Mn2O3F (Amm2), at 300 K by r²SCAN+U -> frequency below which heat is carried (50%) 117 cm-1, frequency below which heat is carried (90%) 264 cm-1
matlockite-type PrOCl, at T = 300 K by r²SCAN -> frequency below which heat is carried (50%) 84 cm-1, frequency below which heat is carried (90%) 393 cm-1
triclinic Cs4Ga2Se5 (P-1), at T = 300 K by r²SCAN+rVV10 -> frequency below which heat is carried (50%) 17 cm-1, frequency below which heat is carried (90%) 65 cm-1
cubic HfNH (F-43m), at T = 600 K by r²SCAN -> frequency below which heat is carried (50%) 111 cm-1, frequency below which heat is carried (90%) 183 cm-1